Computed values

With HSE06, we obtain for the (100) surface of MnB (space group Cmcm) (8.7-Å-thick slab) a work function of 4.06 eV.